Computed values

We ran rMS-RPBEl on a (100)-oriented film of CoRh2Se6 (~9 Å thick, indexed on the ordered crystal's axes, outermost Se replaced by Te) and found that its electron work function is 4.43 eV.

We ran optB88-vdW on the (100) surface of CaIrGa3 in I4mm (8.4 Å film) and found that its electron work function is 3.74 eV.

We ran DFT-r2SCAN on rhombohedral CuSr2Ba(11-20) in R-3m (d_slab = 8.7 Å) and found that its electron work function is 2.43 eV.

We ran DFT-r2SCAN on the (110) surface of Sc5ZrRh4 in P4/mmm (9.0 Å film) and found that its electron work function is 3.86 eV.

We ran DFT-HSE06 on tetragonal BiZr(1 0 1) in P4/nmm (d_slab = 13.4 Å) and found that its electron work function is 3.42 eV.

We ran vdW-DF-cx on orthorhombic Al2GaPAs2(1 0 0) in Immm (d_slab = 5.4 Å) and found that its electron work function is 4.59 eV.

When tetragonal Zn2Pt2La(1 0 0) in I4/mmm (d_slab = 4.0 Å) is calculated with r2SCAN+SOC, the electron work function is 3.73 eV.

We ran DFT-r2SCAN on tetragonal RhTa2Zr2(1 0 1) in I4/mmm (d_slab = 9.7 Å) and found that its electron work function is 3.10 eV.

We ran DFT (LDA) on hexagonal Al3ZnMg3Ge2(10-10) in P-62m (d_slab = 17.5 Å) and found that its electron work function is 3.68 eV.

We ran DFT-PBEsol on cubic Ir6Sc2B(1 1 1) in Fm-3m (d_slab = 13.8 Å) and found that its electron work function is 5.21 eV.

When hexagonal HfSc2B6(10-10) in P6/mmm (d_slab = 4.7 Å) is calculated with HSE12 (remark: doubtful), the electron work function is 4.20 eV.

When trigonal Pt2Co3Rh(10-10) in P-3m1 (d_slab = 9.2 Å) is calculated with DFT-r2SCAN, the electron work function is 4.92 eV.

We ran BLYP on tetragonal Zn2Ca3Sr(1 1 0) in P4mm (d_slab = 5.3 Å) and found that its electron work function is 1.18 eV.

We ran DFT-PBEsol on tetragonal GaNbHf2(1 1 0) in P4/mmm (d_slab = 4.9 Å) and found that its electron work function is 4.29 eV.

We ran DFT-r2SCAN on the (1 0 0) face of orthorhombic NiS2 (nickel disulfide) in Pnnm (d_slab = 9.0 Å) and found that its electron work function is 5.21 eV.

When a (010) film of La2YRhPd2Sn3 (about 13 Å thick ({10-10} on the underlying hexagonal axes), with Lu for the outermost La) is calculated with DFT-PBEsol, the electron work function is 3.58 eV.

When rhombohedral CuO2Br(11-20) in R-3m (d_slab = 9.4 Å) is calculated with DFT-PBEsol, the electron work function is 5.76 eV.

When orthorhombic BiCuCa(0 1 0) in Pnma (d_slab = 4.6 Å) is calculated with PBEsol+D3(BJ), the electron work function is 2.75 eV.

When hexagonal MnSr3N3(0001) in P6_3/m (d_slab = 10.4 Å) is calculated with DFT-PBEsol, the electron work function is 2.60 eV.

We ran DFT-r2SCAN on Cl substituting for S in a sheet of ZrS2 (1 in 24) (remark: doubtful) and found that its electron work function is 5.12 eV.

When trigonal CuNi3Ti2(11-20) in P-3m1 (d_slab = 8.3 Å) is calculated with DFT-HSE06, the electron work function is 4.20 eV.

We ran HSEsol on tetragonal ZnNiPtHf(1 0 0) in I-4m2 (d_slab = 4.0 Å) and found that its electron work function is 4.26 eV.

When orthorhombic ZrZn2Ge2(0 0 1) in Cmcm (d_slab = 5.7 Å) is calculated with DFT-r2SCAN, the electron work function is 4.52 eV.

We ran DFT-PBEsol on tetragonal Zn3Cu2Nb(1 1 0) in P4/mmm (d_slab = 6.0 Å) and found that its electron work function is 4.53 eV.

When monoclinic Ni4Pd3Co2(0 0 1) in C2/m (d_slab = 22.0 Å) is calculated with DFT-r2SCAN, the electron work function is 4.79 eV.

We ran DFT-r2SCAN on monoclinic Ga2Sr5(0 0 1) in C2/c (d_slab = 4.0 Å) and found that its electron work function is 2.52 eV.

When the (110) surface of Ru2PtNiAl4 in P4/mmm (10.6 Å film) is calculated with HSE12, the electron work function is 4.94 eV.

We ran DFT-PBEsol on monoclinic NiZr2Si2(0 1 0) in C2/m (d_slab = 7.7 Å) and found that its electron work function is 4.15 eV.

We ran HSE12s on monoclinic VNbTa3(1 0 0) in C2/m (d_slab = 19.8 Å) and found that its electron work function is 3.65 eV.

When tetragonal Fe4YGe2(1 0 0) in P4_2/mnm (d_slab = 7.1 Å) is calculated with DFT-r2SCAN (remark: doubtful), the electron work function is 4.52 eV.

When orthorhombic GaCu2Pt5(1 0 0) in Pbam (d_slab = 8.1 Å) is calculated with DFT-r2SCAN, the electron work function is 5.00 eV.

When the (10-10) surface of RhNiP in P-62m (10.2 Å film) is calculated with DFT-HSE06, the electron work function is 4.95 eV.